the product complex of the gas-phase ligand exchange RhHCl2 + BH3 → RhH2Cl + BH2Cl, triplet by ωB97M-V//ωB97X-D3(BJ) (remark: not checked against measurements) -> enthalpy at 298 K with respect to the infinitely separated reactants -123.9 kJ mol⁻¹
product complex for the gas-phase ligand-exchange reaction HfCl₄ + In(CH₃)₃ → Hf(CH₃)Cl₃ + In(CH₃)₂Cl, multiplicity = 1 by r²SCAN-D4//ωB97X-D3(BJ) (remark: not checked against measurements) -> enthalpy at 298 K with respect to the infinitely separated reactants -73.1 kJ mol⁻¹
the reactant complex of the gas-phase reaction Hf(CH3O)3Cp + SiH(OSiH3)3 → HfH(CH3O)3 + Si(OSiH3)3(cyclo[CHCHCHCHCH]), singlet; second reactant: a molecular model of a hydride; surface modeled: silica by PW6B95-D3(BJ)//ωB97X-D3(BJ) (remark: not checked against measurements) -> enthalpy at 298 K with respect to the infinitely separated reactants -57.3 kJ mol⁻¹
ligand-exchange intermediate for CuCl(g) + Ga(CH₃)₃(g) → Cu(CH₃)(g) + Ga(CH₃)₂Cl(g), total spin 0, having both the existing and the new bonds by r²SCAN-D4//ωB97X-D3(BJ) (remark: not checked against measurements) -> enthalpy at 298 K with respect to the infinitely separated reactants -157.9 kJ mol⁻¹
the reactant complex of the gas-phase oxidative addition Ru(CH3)Cp(CO) + CH3OH → RuH(CH3O)(CH3)Cp(CO), singlet by ωB97M-V//ωB97X-D3(BJ) (remark: not checked against measurements) -> enthalpy at 298 K with respect to the infinitely separated reactants -77.4 kJ mol⁻¹
reactant complex of the gas-phase ligand exchange Mo((CH3)3CN)2(N(CH3)2)2 + BH3 → MoH((CH3)3CN)2(N(CH3)2) + BH2N(CH3)2, multiplicity = 1 by ωB97M-V//ωB97X-D3(BJ) (remark: not checked against measurements) -> enthalpy at 298 K with respect to the infinitely separated reactants -169.8 kJ mol⁻¹
reactant complex of the gas-phase reaction CoCp(CO) + Si(OOH)(OSiH3)3 → CoH(OOSi(OSiH3)3)Cp(CO), triplet; second reactant: a molecular model of a hydroperoxide; surface modeled: silica by ωB97M-V//ωB97X-D3(BJ) (remark: not checked against measurements) -> enthalpy at 298 K with respect to the infinitely separated reactants -49.5 kJ mol⁻¹
reactant complex of the gas-phase abstraction Nb((CH3)3CN)(N(CH3)2)3 + OH → Nb((CH3)3CN)(CH3NCH2)(N(CH3)2)2 + H2O, spin-1/2 state by r²SCAN-D4//ωB97X-D3(BJ) (remark: not checked against measurements) -> enthalpy at 298 K with respect to the infinitely separated reactants -223.2 kJ mol⁻¹
reactant complex of the gas-phase protolysis MoO2(acac)2 + (CH3)3CNH2 → MoO2((CH3)3CNH)(acac) + Hacac, singlet; Hacac: acetylacetone (enol), acac: acetylacetonate by r²SCAN-D4//ωB97X-D3(BJ) (remark: not checked against measurements) -> enthalpy at 298 K with respect to the infinitely separated reactants -25.4 kJ mol⁻¹
initial complex formed between TaF₄I and HI in the gas phase before protolytic cleavage to TaF₃I₂ and HF, multiplicity = 1 by PBE0-D3(BJ)//ωB97X-D3(BJ) (remark: not checked against measurements) -> enthalpy at 298 K with respect to the infinitely separated reactants -19.5 kJ mol⁻¹
reactant complex of the gas-phase ligand exchange Rh(MeCp)(chd) + Al(CH3)3 → Rh(CH3)(chd) + Al(MeCp)(CH3)2, singlet; chd: 1,3-cyclohexadiene by PBE0-D3(BJ)//ωB97X-D3(BJ) (remark: not checked against measurements) -> enthalpy at 298 K with respect to the infinitely separated reactants -26.7 kJ mol⁻¹
the reactant complex of the gas-phase silylation ScCp2Cl + Si2H6 → Sc(SiH3)Cp2 + SiH3Cl, singlet by r²SCAN-D4//ωB97X-D3(BJ) (remark: not checked against measurements) -> enthalpy at 298 K with respect to the infinitely separated reactants -27.0 kJ mol⁻¹
precursor complex in the gas-phase ligand metathesis of PtF₆ with TiCl₄ giving PtClF₅ and TiCl₃F, triplet multiplicity by PW6B95-D3(BJ)//ωB97X-D3(BJ) (remark: not checked against measurements; strong spin-orbit coupling is left out) -> enthalpy at 298 K with respect to the infinitely separated reactants -155.0 kJ mol⁻¹
product complex for the gas-phase ligand-exchange reaction MoO₂(CH₃)Br + Al(CH₃)₃ → MoO₂(CH₃)₂ + Al(CH₃)₂Br, multiplicity = 1 by r²SCAN-D4//ωB97X-D3(BJ) (remark: not checked against measurements) -> enthalpy at 298 K with respect to the infinitely separated reactants -148.7 kJ mol⁻¹
the reactant complex of the gas-phase insertion BCl3 + SiHCl → BCl2SiHCl2, singlet by PW6B95-D3(BJ)//ωB97X-D3(BJ) (remark: not checked against measurements) -> enthalpy at 298 K with respect to the infinitely separated reactants -72.1 kJ mol⁻¹
product complex of the gas-phase ligand exchange Ir(Me-amd)(CO)2 + AlH3 → IrH(CO)2 + AlH2(Me-amd), singlet; Me-amd: N,N'-dimethylacetamidinate by PW6B95-D3(BJ)//ωB97X-D3(BJ) (remark: not checked against measurements) -> enthalpy at 298 K with respect to the infinitely separated reactants -208.8 kJ mol⁻¹
reactant complex of the gas-phase insertion MoHCp(CO)3 + SiCl2 → Mo(SiHCl2)Cp(CO)3, multiplicity = 1 by r²SCAN-D4//ωB97X-D3(BJ) (remark: not checked against measurements) -> enthalpy at 298 K with respect to the infinitely separated reactants -47.8 kJ mol⁻¹
post-reaction complex of the gas-phase ligand exchange Cu(acac)2 + BCl₃ → Cu(acac)Cl + BCl₂OC(CH₃)(CHC(CH₃)(O)), doublet; acac: acetylacetonate by ωB97M-V//ωB97X-D3(BJ) (remark: not checked against measurements) -> enthalpy at 298 K with respect to the infinitely separated reactants -137.6 kJ mol⁻¹
initial complex formed between Nb(CH₃)₃Cl₂ and HCOOH in the gas phase before protolytic cleavage to Nb(HCOO)(CH₃)₂Cl₂ and CH₄, multiplicity = 1 by PW6B95-D3(BJ)//ωB97X-D3(BJ) (remark: not checked against measurements) -> enthalpy at 298 K with respect to the infinitely separated reactants -29.3 kJ mol⁻¹
the reactant complex of the gas-phase ligand exchange Si(OCH3)4 + Zn(C2H5)2 → Si(CH2CH3)(OCH3)3 + Zn(C2H5)(CH3O), singlet by ωB97M-V//ωB97X-D3(BJ) (remark: not checked against measurements) -> enthalpy at 298 K with respect to the infinitely separated reactants -35.0 kJ mol⁻¹
complex of RuH(PF₃)₄ with H₂O produced in the gas-phase abstraction reaction between RuH₂(PF₃)₄ and OH, spin-1/2 state by PBE0-D3(BJ)//ωB97X-D3(BJ) (remark: not checked against measurements) -> enthalpy at 298 K with respect to the infinitely separated reactants -185.1 kJ mol⁻¹
gas-phase adduct of MoCl₄ with Si₂Cl₆ preceding the silylation step that forms Mo(SiCl₃)Cl₃ and SiCl₄, triplet multiplicity by r²SCAN-D4//ωB97X-D3(BJ) (remark: not checked against measurements) -> enthalpy at 298 K with respect to the infinitely separated reactants -3.6 kJ mol⁻¹
product complex of the gas-phase protolysis W((CH3)3CN)2(N(CH3)2)2 + HCOOH → W((CH3)3CN)2(N(CH3)2)(HCOO) + HN(CH3)2, multiplicity = 1 by PW6B95-D3(BJ)//ωB97X-D3(BJ) (remark: not checked against measurements) -> enthalpy at 298 K with respect to the infinitely separated reactants -107.8 kJ mol⁻¹
product complex of the gas-phase ligand exchange Rh(acac)(cod) + SiCl4 → Rh(cod)Cl + SiCl3OC(CH3)(CHC(CH3)(O)), singlet; acac: acetylacetonate, cod: 1,5-cyclooctadiene by PBE0-D3(BJ)//ωB97X-D3(BJ) (remark: not checked against measurements) -> enthalpy at 298 K with respect to the infinitely separated reactants -41.4 kJ mol⁻¹